First-principles data

diamond cubic Si in Fd-3m, S on Si's site next to a vacancy of Si, charge -1, spin 1/2, about Cs symmetry, nucleus: Si with 4 Si at 2.36 to 2.38 Å, 6.24 Å from the atom with the most spin, mean of 2 alike | r2SCAN on HSE06 geometries (remark: sensitive to the k-mesh; rough, as it's sensitive to the k-mesh; the isotropic part lacks core polarization) | isotropic ²⁹Si hyperfine coupling a -16.7 MHz | axial ²⁹Si hyperfine coupling b (A∥ = a + 2b) -1.92 MHz
4H-CSi, Ni at the Si position, 4H polytype, charge -1, spin 3/2, on the hexagonal site of Si, about C3v symmetry, nucleus: Si with 4 C at 1.85 to 1.90 Å, 3.08 Å from the atom with the most spin, mean of 3 alike | HSE06 (remark: the isotropic part lacks core polarization) | isotropic ²⁹Si hyperfine coupling a -0.38 MHz | axial ²⁹Si hyperfine coupling b (A∥ = a + 2b) -0.53 MHz
beta-N₄Si₃ in #176, P at the Si position complexed with P at the Si position, charge +1, spin 1/2, about C1 symmetry, nucleus: Si with 4 N at 1.72 to 1.76 Å, 3.02 Å from the atom with the most spin | PBEsol on HSE06 geometries (remark: this charge is never the stable one; the isotropic part lacks core polarization) | isotropic ²⁹Si hyperfine coupling a -25.2 MHz | axial ²⁹Si hyperfine coupling b (A∥ = a + 2b) -1.38 MHz
alpha-quartz O₂Si, C at the O position complexed with N at the O position, charge 0, spin 1/2, about C1 symmetry, nucleus: Si with 3 O at 1.62 to 1.64 Å and 1 C at 1.87 Å, 1.87 Å from the atom with the most spin | r2SCAN on HSE06 geometries (remark: the isotropic part lacks core polarization) | isotropic ²⁹Si hyperfine coupling a 32.5 MHz | axial ²⁹Si hyperfine coupling b (A∥ = a + 2b) -3.32 MHz